DFT results

We ran r²SCAN+U on SrFe<sub>8</sub>Sc<sub>4</sub>V<sub>2</sub>O<sub>24</sub> in P-3m1 and found that its density is 4.27 g/cm³ and its energy above competing phases is 49 meV/atom. We ran r²SCANh on SrGa<sub>2</sub>O<sub>3</sub>Cl<sub>2</sub> in P-3 and found that its volume is 16 Å³ per atom. When Cu<sub>3</sub>WO<sub>5</sub> in C2/m is calculated with r²SCAN+U (remark: the magnetic order is undecided), the largest atomic moment is 0.63 μB, the magnetisation is 0.00 T and the lead of parallel spins over the best other order is -1 meV per magnetic atom. We ran DFT (r2SCAN) on Cu<sub>6</sub>ZnSn in Cmcm and found that its energy of formation is 0.0 eV per atom. We ran r²SCAN+U on CeAgCl<sub>6</sub> in P2<sub>1</sub>/c and found that its energy of formation is -1.5 eV per atom. We ran DFT-PBEsol on MnP-type vanadium monosulfide and found that its computed band gap is 0.0 eV. We ran r²SCAN+U on BaCoInO4 in Pc and found that its energy of formation is -2.0 eV per atom. When the (331) surface of LiVCoGe in F-43m is calculated with DFT (r2SCAN), the surface energy is 1.1 J/m².